DFT results

HSEsol run on Zn2MgSe3 [Cmc21] (remark: without LO-TO splitting) finished: top optical phonon = 286 cm⁻¹